Compound  Symmetry  System  Functional  Result
RhCu₄Al₅  -  (110)-oriented film, slab thickness ca. 9 Å, Miller indices {310} in the underlying cubic lattice, Ni substitution at the outermost Cu positions  AM05  N(E) within ~0.2 eV of EF 0.455 states/eV per atom
NiCu₂Al₂  -  (0001)-oriented film, ~10 Å thick, indexed on the ordered crystal's axes, outermost Al replaced by Mn  PBEsol  N(E) within ~0.2 eV of EF 0.937 states/eV per atom; spin polarisation near the Fermi level -22.44 %; max. atomic spin moment ms 3.522 μ_B
Au₃SbBi₂ (100)  Cmcm, orthorhombic  thickness t = 20.4 Å  AM05  N(E) within ~0.2 eV of EF 0.450 states/eV per atom
CeTeCl  P4/nmm, tetragonal  -  OFR2  N(E) within ~0.2 eV of EF 1.771 states/eV per atom; spin polarisation near the Fermi level 99.80 %; max. atomic spin moment ms 0.938 μ_B
Y₇Pd₂Se₂ (010)  Imm2, orthorhombic  thickness t = 7.6 Å  HSE06  N(E) within ~0.2 eV of EF 0.974 states/eV per atom
VGe2  P6222  (11-20) surface, 6.3 Å film  BEEF-vdW  N(E) within ~0.2 eV of EF 0.648 states/eV per atom
Zr3RhPd2Al3  P-62m  (10-10) surface, 12.4 Å film  r²SCAN  N(E) within ~0.2 eV of EF 0.670 states/eV per atom
Sc3AgIn2  P-3m1  (10-10) surface, 4.3 Å film  BEEF-vdW  N(E) within ~0.2 eV of EF 1.315 states/eV per atom
CaZn₃Ge₂ (100)  C2/m, monoclinic  thickness t = 14.4 Å  r²SCAN+rVV10  N(E) within ~0.2 eV of EF 0.311 states/eV per atom
Ta₅Ru  Cmmm, orthorhombic  -  LDA  N(E) within ~0.2 eV of EF 0.796 states/eV per atom
Y₃Al (311)  Pm3̄m, cubic  thickness t = 8.5 Å  PBEsol  N(E) within ~0.2 eV of EF 1.466 states/eV per atom
AlB2-type ScB₂ (101̄1)  -  thickness t = 8.5 Å  LDA  N(E) within ~0.2 eV of EF 0.334 states/eV per atom